Crystal & Case & Method & Remark & Result \\
\hline
fluorinated wurtzite ZnO(0001), with 5.6 bridging F per nm² & etch step *ZnF2 + *O + HF(g) + H2O(g) → *ZnF2-F + *O-H + H2O(g), where F is shared with Zn and Zn (HF splitting its H-F bond over ZnF2 and O, with H2O as the proton's relay), surface area of 1.08 nm² per cell & rev-vdW-DF2//r2SCAN+rVV10 & not checked against measurements; a higher saddle may lie on the way; other bonds change too; the barrier may be largely the molecule's release from another site; the polar slab has an unscreened field & largest cumulative energy rise from any state to a later one on the reaction and desorption pathway 1.33 eV \\
AlN(0001), with three F for every four top Al atoms & C atom (bonded to 3 H and Si; one of 2 alike) of intact adsorbed SiMe3(NMe2), coverage 1.00 per nm² & r2SCAN ΔSCF on r2SCAN+rVV10 geometries & not checked against measurements; the slab has an unscreened polarization field; a bond of the surface opens & C 1s core-level shift (CLS) from the C site with 3 H and one Si as nearest neighbors in an isolated DMATMS molecule 0.01 eV; initial-state contribution to ΔEB(C 1s), referenced to the C site with one Si and 3 H neighbors in (CH3)3SiN(CH3)2(g) 0.93 eV; final-state contribution to the C 1s core-level shift relative to C bonded to 3 H and Si in gas-phase SiMe3(NMe2) -0.92 eV \\
H3PO4-promoted aqueous Ge-Ge hydrolysis in germanium modeled as the GeH(GeH3)2-GeH3 cluster & microsolvated with 3 more H2O, 1 mol/L etchant, alternative to the lowest pathway located, D mechanism & LC-ωPBE-D3(BJ)/SMD//B3LYP-D4 & this method missed its lab check; rough, as a constrained structure stands in for a saddle; ωB97M-V's barriers for Ge and SiGe are far above those from measured etch rates & effective activation Gibbs energy at 25 °C (maximum rise above the lowest preceding minimum, reactants included) 183.8 kJ mol⁻¹ \\
amorphous oxide with a metal composition of In:Ga:Zn = 1:1:4 & O atom (bonded to 1 Ga and 2 Zn; to 1 Ga and 3 Zn without the defect; 3.36 Å from the defect) at an O vacancy holding one H (charge -1; as H on metal; the missing O was bonded to 1 In and 3 Zn; nearest metals Zn at 1.7 Å, Zn at 1.9 Å, Zn at 2.0 Å, In at 2.4 Å and Zn at 3.6 Å) & r²SCAN & not checked against measurements; a learned potential made the glass; it may ionize in a larger cell; metals trap two of the electrons, and in HSE06 such forms are almost never as stable as charge +1; includes a lasting rearrangement of the glass; without the cell's charged background, about 0.2 eV higher per unit of positive charge; with the core hole its sign may differ & initial-state O 1s core-level binding energy shift relative to the O average in the defect-free film -0.53 eV; initial-state O 1s core-level binding energy shift relative to the same atom in the defect-free structure -0.85 eV \\